First-principles data

BSe (space group Fmm2), sheet, 4 layers / revTPSS / electron affinity: 3.1 eV
(010) CaPb2Te3 surface (space group Immm), film 16.0 angstroms in thickness / r²SCAN / electron affinity: 3.3 eV
V2O5 (space group C2/m), sheet, 2 layers / LDA / electron affinity: 7.2 eV; vs experiment: V2O5 (Pmmn): electron affinity 6.46 eV
SnGeSTe (space group Pm), sheet, number of layers: 2 / SCAN+rVV10 (remark: doubtful) / electron affinity: 4.8 eV
(100) KAg2PSe4 surface (space group I-42m), film 6.8 angstroms in thickness / PBEsol / electron affinity: 3.5 eV
(10-10) Sn2NiF6 surface (space group P-3), film 5.1 angstroms in thickness / r²SCAN / electron affinity: 4.5 eV
alumina (Al2O3) (space group P21/c), (010) face, film 12.0 angstroms in thickness / mBEEF / electron affinity: 3.6 eV; vs experiment: Al2O3 (phase not stated): electron affinity 1.92 eV
(010) ZnBi2F8 surface (space group C2/m), film 11.0 angstroms in thickness / PBEsol / electron affinity: 3.3 eV
NiCuF6 (space group R-3), (11-20) surface, 12.2 Å film / r²SCAN (remark: doubtful: the run may have ended in a false, metastable or unconverged electronic or spin state) / electron affinity: 9.2 eV
(100) CdHg2Zn2Te5 surface (space group I-4m2), film 8.9 angstroms in thickness / vdW-DF3-opt2 / electron affinity: 4.3 eV
(11-20) KCdSbCl6 surface (space group P312), film 13.7 angstroms in thickness / N12 / electron affinity: 3.2 eV
VPt2SSe5 (space group Cm), sheet, number of layers: 2 / MVS (remark: doubtful) / electron affinity: 5.3 eV